DFT results

At the r2SCAN level, SnNi$_{3}$Pt$_{4}$(100) surface (space group I4/mmm) (3.9 Å film) (remark: doubtful) shows a vacuum work function of 4.9 eV.

At the HSE06 level, SnInPd$_{4}$Ca$_{2}$(10$\bar{1}$0) surface (space group P$\bar{3}$m1) (3.9 Å film) shows a vacuum work function of 3.4 eV.